Calculated properties

orthorhombic Cu$_2$GeTe$_3$ in Fdd2, neutral Te vacancy (site 3 of 3), 24-atom supercell, referenced to the pure elements; MACE-MPA-0 (machine-learned potential); formation energy 1.27 eV